Computed values

formula; symmetry; system; functional; remark; result
c-silicon; -; As(Si)–Si(i) pair, spin magnetic moments of 1 and 0 μB in charge states +2 and +1, respectively, metastable in charge state +1; DD-r2SCAN; "one charge is never the lowest (negative U); it has rearranged away from the named sites; the pair isn't bound at some charges; from an extrapolated curve; such barriers missed their lab check, and real ones can be far lower"; classical capture barrier from the configuration-coordinate curves (hole capture at charge +1) 0.00 eV
rhombohedral lanthanum aluminate; R-3c; Cu(Al), spin magnetic moments of 1 and 0 μB in charge states -1 and -2, respectively; DFT (r2SCAN); such barriers missed their lab check, and real ones can be far lower; "classical capture barrier from the configuration-coordinate curves (electron capture at charge -1) 0.00 eV; Marcus capture barrier (electron capture at charge -1) 0.00 eV; Marcus capture barrier (hole capture at charge -2) 1.50 eV"
zincite (zinc oxide); -; P(O), spin magnetic moments of 1 and 0 μB in charge states 0 and -1, respectively; DD-r2SCAN; such barriers missed their lab check, and real ones can be far lower; "classical capture barrier from the configuration-coordinate curves (electron capture at charge 0) 0.07 eV; Marcus capture barrier (electron capture at charge 0) 0.07 eV; Marcus capture barrier (hole capture at charge -1) 0.95 eV"
alpha-alumina; -; Ge(Al), spin magnetic moments of 1 and 0 μB in charge states 0 and -1, respectively; HISS; "one charge is never the lowest (negative U); such barriers missed their lab check, and real ones can be far lower"; "classical capture barrier from the configuration-coordinate curves (electron capture at charge 0) 0.33 eV; Marcus capture barrier (electron capture at charge 0) 0.36 eV; Marcus capture barrier (hole capture at charge -1) 2.16 eV"
2H-aluminum nitride; -; Os(Al), spin magnetic moments of 1 and 0 μB in charge states +2 and +1, respectively; hybrid DFT (HSE06); "the carrier changes its orbital on the way; from an extrapolated curve; such barriers missed their lab check, and real ones can be far lower"; classical capture barrier from the configuration-coordinate curves (hole capture at charge +1) 0.19 eV
monoclinic HfO2; P21/c; Ti on Hf's site next to interstitial N, net spin 0 μB at charge -1 and 1 μB at charge -2, in a metastable form at charge -1; DD-r2SCAN; "one charge is never the lowest (negative U); such barriers missed their lab check, and real ones can be far lower"; "classical capture barrier from the configuration-coordinate curves (electron capture at charge -1) 0.39 eV; Marcus capture barrier (electron capture at charge -1) 0.41 eV"
monoclinic gallium oxide; -; Os(Ga), on Ga bonded to 6 O at 2.00 Å on average, magnetization 3 μB per cell at charge +2 and 2 μB per cell at charge +1; hybrid DFT (HSE06); such barriers missed their lab check, and real ones can be far lower; "classical capture barrier from the configuration-coordinate curves (electron capture at charge +2) 0.59 eV; Marcus capture barrier (electron capture at charge +2) 0.61 eV"
4H-silicon carbide; -; P(C)–H(i) pair, at a hexagonal (h) C lattice site, total spin moment 0 μB in the +2 charge state and 1 μB in the +1 charge state, a metastable rather than ground state in the +2 charge state; DFT (r2SCAN); "one charge is never the lowest (negative U); the pair isn't bound at some charges; one vibration describes it poorly; such barriers missed their lab check, and real ones can be far lower"; classical capture barrier from the configuration-coordinate curves (hole capture at charge +1) 0.30 eV
β-Si3N4; P63/m; C on Si's site next to Hf on Si's site, net spin 0 μB at charge -2 and 1 μB at charge -3; DFT (r2SCAN); "it has rearranged away from the named sites; such barriers missed their lab check, and real ones can be far lower"; "classical capture barrier from the configuration-coordinate curves (electron capture at charge -2) 0.02 eV; Marcus capture barrier (electron capture at charge -2) 0.01 eV"
cubic yttrium oxide; -; O(i), spin magnetic moments of 1 and 0 μB in charge states +1 and 0, respectively; hybrid DFT (HSE06); "the host also self-traps holes; from an extrapolated curve; such barriers missed their lab check, and real ones can be far lower"; "classical capture barrier from the configuration-coordinate curves (hole capture at charge 0) 0.07 eV; Marcus capture barrier (hole capture at charge 0) 0.07 eV"
baddeleyite (zirconia); -; Ir(Zr), spin magnetic moments of 0 and 1 μB in charge states -1 and -2, respectively; hybrid DFT (HSE06); "a lower electronic state was found; one charge is never the lowest (negative U); one vibration describes it poorly; the host also self-traps holes; from an extrapolated curve; such barriers missed their lab check, and real ones can be far lower"; "classical capture barrier from the configuration-coordinate curves (hole capture at charge -2) 1.37 eV; Marcus capture barrier (hole capture at charge -2) 0.46 eV"
monoclinic IGZO; P2/m; W(In)–V(Ga) pair, cation-ordered structure, In site coordinated by 6 O, average distance 2.19 Å, total magnetic moment 1 μB for q = +1 and 0 μB for q = 0, metastable configuration for q = +1; hybrid DFT (HSE06); "the same atoms are lower as another defect; the carrier changes its orbital on the way; from an extrapolated curve; such barriers missed their lab check, and real ones can be far lower"; classical capture barrier from the configuration-coordinate curves (hole capture at charge 0) 0.00 eV
rutile titanium dioxide; -; Pt(Ti), spin magnetic moments of 0 and 1 μB in charge states 0 and -1, respectively; DFT (r2SCAN); "depends on the cell's size; the host also self-traps holes; such barriers missed their lab check, and real ones can be far lower"; classical capture barrier from the configuration-coordinate curves (hole capture at charge -1) 1.00 eV
c-boron nitride; -; Ni(B), spin magnetic moments of 2 and 1 μB in charge states -1 and -2, respectively; DD-r2SCAN; such barriers missed their lab check, and real ones can be far lower; "classical capture barrier from the configuration-coordinate curves (electron capture at charge -1) 0.13 eV; Marcus capture barrier (electron capture at charge -1) 0.11 eV"
zircon-type ZrSiO4; -; V(Si), spin magnetic moments of 0 and 1 μB in charge states -2 and -3, respectively, metastable in charge state -3; DFT (r2SCAN); "one charge is never the lowest (negative U); such barriers missed their lab check, and real ones can be far lower"; "classical capture barrier from the configuration-coordinate curves (electron capture at charge -2) 0.07 eV; Marcus capture barrier (electron capture at charge -2) 0.07 eV"
zinc-blende GaAs; F-43m; Ga on As's site next to a vacancy of As, net spin 1 μB at charge 0 and 0 μB at charge -1, in a metastable form at charge -1; hybrid DFT (HSE06); such barriers missed their lab check, and real ones can be far lower; "classical capture barrier from the configuration-coordinate curves (electron capture at charge 0) 0.36 eV; Marcus capture barrier (electron capture at charge 0) 0.35 eV; Marcus capture barrier (hole capture at charge -1) 0.16 eV"
diamond-cubic Ge; Fd-3m; Ga on Ge's site next to S on Ge's site, net spin 1 μB at charge 0 and 0 μB at charge -1; hybrid DFT (HSE06); "it has rearranged away from the named sites; one vibration describes it poorly; such barriers missed their lab check, and real ones can be far lower"; classical capture barrier from the configuration-coordinate curves (electron capture at charge 0) 0.07 eV
hexagonal lanthanum oxide; -; Si(La), spin magnetic moments of 1 and 0 μB in charge states 0 and -1, respectively, metastable in charge state 0; hybrid DFT (HSE06); "one charge is never the lowest (negative U); such barriers missed their lab check, and real ones can be far lower"; "classical capture barrier from the configuration-coordinate curves (electron capture at charge 0) 0.02 eV; Marcus capture barrier (electron capture at charge 0) 0.02 eV"
rock salt magnesium oxide; -; Zn(Mg), spin magnetic moments of 1 and 0 μB in charge states +1 and 0, respectively; hybrid DFT (HSE06); "from an extrapolated curve; such barriers missed their lab check, and real ones can be far lower"; "classical capture barrier from the configuration-coordinate curves (hole capture at charge 0) 0.16 eV; Marcus capture barrier (hole capture at charge 0) 0.17 eV"
rutile GeO2; P42/mnm; As on Ge's site, net spin 1 μB at charge 0 and 0 μB at charge -1; DD-r2SCAN; "one charge is never the lowest (negative U); such barriers missed their lab check, and real ones can be far lower"; "classical capture barrier from the configuration-coordinate curves (electron capture at charge 0) 0.01 eV; Marcus capture barrier (electron capture at charge 0) 0.01 eV; classical capture barrier from the configuration-coordinate curves (hole capture at charge -1) 2.02 eV; Marcus capture barrier (hole capture at charge -1) 1.75 eV"
orthorhombic disilicon dinitride oxide; Cmc2_1; Cu(Si), spin magnetic moments of 4 and 3 μB in charge states +1 and 0, respectively; hybrid DFT (HSE06); such barriers missed their lab check, and real ones can be far lower; "classical capture barrier from the configuration-coordinate curves (hole capture at charge 0) 0.01 eV; Marcus capture barrier (hole capture at charge 0) 0.01 eV"
α-quartz silica; -; Al(Si)–V(O) pair, spin magnetic moments of 0 and 1 μB in charge states +1 and 0, respectively, metastable in charge state 0; DFT (r2SCAN); "one charge is never the lowest (negative U); one vibration describes it poorly; from an extrapolated curve; such barriers missed their lab check, and real ones can be far lower"; "classical capture barrier from the configuration-coordinate curves (electron capture at charge +1) 0.00 eV; Marcus capture barrier (electron capture at charge +1) 0.00 eV; Marcus capture barrier (hole capture at charge 0) 1.23 eV"
zinc-blende AlAs; F-43m; Al on As's site, net spin 0 μB at charge +4 and 1 μB at charge +3; DFT (r2SCAN); "one charge is never the lowest (negative U); one charge would lose its carrier to a band; from an extrapolated curve; such barriers missed their lab check, and real ones can be far lower"; classical capture barrier from the configuration-coordinate curves (electron capture at charge +4) 1.66 eV
antiferrodistortive strontium titanate; -; Pt(Ti), spin magnetic moments of 1 and 0 μB in charge states +1 and 0, respectively; HISS; "depends on the cell's size; may include a distortion of the host itself; such barriers missed their lab check, and real ones can be far lower"; "classical capture barrier from the configuration-coordinate curves (electron capture at charge +1) 1.50 eV; Marcus capture barrier (electron capture at charge +1) 1.50 eV; classical capture barrier from the configuration-coordinate curves (hole capture at charge 0) 0.00 eV; Marcus capture barrier (hole capture at charge 0) 0.00 eV"